Simulation summary

* AsS2 (space group C2), at 300 K: r²SCAN+rVV10 phonon thermal conductivity 1.3 W m⁻¹ K⁻¹, phonon thermal conductivity of the isotopically pure crystal 1.3 W m⁻¹ K⁻¹, lattice thermal conductivity including grain-boundary scattering (100 nm grains) 1.1 W m⁻¹ K⁻¹, phonon thermal diffusivity 0.84 mm²/s, C_V per unit volume 1.59 MJ/(m³ K), heat-capacity-weighted phonon–phonon linewidth in per cent of frequency 3.0